Q: What does HSE06 give for orthorhombic GaZr5HfSb2 (Amm2, #38)?
A: The theoretical band gap is 0.00 eV.

Task: estimate the HISS result for monoclinic HfLaBa2O6 (C2/m, #12).
Answer: density of states within about 0.4 eV of the Fermi level 0.773 states/eV per atom

Task: estimate the optB88-vdW result for a S substitutional on O (SO) (next to 2 Cu) in orthorhombic CuYO3 (Pbcm, #57) (1/24 substitution) (remark: doubtful: it includes the strain energy of another functional's geometry).
Answer: substitution energy 2.26 eV

Task: estimate the PET-OMat-S (machine-learned potential) result for a Fe substitutional on vanadium (Fe_{V}) in tetragonal VBa2S4 (I4/mmm, #139) (1/5 substitution).
Answer: substitution energy 1.97 eV

Q: What does r2SCAN give for the (010) surface of TaIr2 (Cmmm) (18.0 Å film)?
A: The mean distance to the nearest neighbour is 2.722 Å, the distance between the film's outermost nuclei is 15.91 Å and the shortest distance between two atoms is 2.696 Å.

Task: estimate the PBEsol result for a Co substitutional on Si (CoSi) in orthorhombic beryllium silicon nitride (Pna21, #33) (1/8 substitution) (remark: doubtful: the cell isn't fully relaxed).
Answer: theoretical widest gap near the Fermi level 2.934 eV and theoretical gap between filled and empty levels 0.309 eV

Task: estimate the r2SCAN+SOC result for hexagonal Pd3Ca2Sb (P63/mmc, #194).
Answer: density of states within about 0.4 eV of the Fermi level 0.471 states/eV per atom

Q: What does HSE06 give for the (10-11) surface of rhombohedral IrRu4 (R-3m, #166) (thickness t = 6.9 Å)?
A: The density of states within about 0.2 eV of the Fermi level is 0.951 states/eV per atom.

Q: What does r2SCAN+rVV10 give for a neutral I-on-Pb antisite (IPb) in orthorhombic CsPbI3 (cesium lead iodide) (Cmcm, #63) (30-atom simulation cell, with respect to the elemental phases) (remark: doubtful: it includes the strain energy of another functional's geometry)?
A: The formation energy is 3.01 eV.

Q: What does r2SCAN give for CaIr2Si (I41/amd)?
A: The lattice constant a is 4.147 Å and the lattice constant c is 33.51 Å.

Task: estimate the r2SCAN result for a P substitutional on C (PC) in monoclinic Nb2Hf2CN2 (C2, #5) (1/5 substitution).
Answer: lattice constant a 6.396 Å, lattice constant b 9.041 Å, lattice constant c 4.484 Å, mean distance from the doped site to its 6 nearest neighbours 2.416 Å and change in volume per atom 2.780 %

Task: estimate the HSE06+D3 result for monoclinic SnTeS4 (C2/m, #12).
Answer: mean spacing of the layers 6.125 Å